DFT results

compound; symmetry; case; method; remark; result
Sr3Pt2Sb2HI; R3m; -; r2SCAN+rVV10; -; calculated energy gap 0.00 eV
Ta3S4; P63/m; (10-10)-oriented surface, slab: large; BEEF-vdW, on RPBE's structures; -; adsorption energy ΔE_H calculated with the BEEF-vdW functional -1.06 eV
YZrAs; P4/nmm; -; r²SCAN; -; cell volume per atom 22.4 Å3/atom
ScTaGe; I4/mmm; -; r²SCAN; the magnetic order is undecided; net magnetic moment μ 0.00 μB/atom
GeSiO4; P3121; -; r²SCAN; -; bulk modulus B_0 43 GPa
C40 TiSi2; -; -; RPBE; −0.26 eV on another face; E_ads(H) from RPBE -0.03 eV
Nb2Fe9Ni3P7; P-6; -; r²SCAN; -; "mass per unit volume 7.44 g/cm^3; decomposition energy ΔE_d (compound minus competing phases) 11 meV atom⁻¹; energy of cohesion 4.90 eV/atom; N(E_F) 0.28 per eV per atom"
FeV3N4; P-6m2; -; r²SCAN; -; cell volume per atom 8.5 Å3/atom